| crystal | symmetry | system | functional | remark | result | experiment |
|---|---|---|---|---|---|---|
| intermetallic RuIrNiAl3 | P4mm, No. 99 | - | PBEsol | - | DOS near EF (about ±0.2 eV) 0.271 states/eV per atom; G_VRH 118.8 GPa; VRH Young's modulus 300.1 GPa; elastic stiffness constant C11 344.0 GPa; elastic stiffness constant C12 144.0 GPa; elastic stiffness constant C13 138.1 GPa | - |
| diarsenic trioxide (As2O3) | P31c, No. 159 | at 2.5 GPa | r²SCAN | - | static εr 9.9 | As2O3 (senarmontite type, Fd-3m) at ambient pressure: static permittivity = 3.3 |
| stannite Cu2ZnSiTe4 | I-42m | -2.4% biaxial strain in the (100) plane | PET-OMat-S+D3(BJ) (machine-learned potential) | without LO-TO splitting | ω_max(Γ) 360 cm^-1 | - |
| intermetallic Sc3Zr | P4/mmm, No. 123 | - | PET-OMAD-S (machine-learned potential) | - | elastic stiffness constant C44 35.56 GPa; polycrystalline Poisson's ratio ν (Hill average) 0.308; longitudinal wave velocity of the polycrystalline aggregate 4.739 km/s; transverse elastic wave velocity in the polycrystal 2.498 km/s; ΘD (elastic) 292.0 K | - |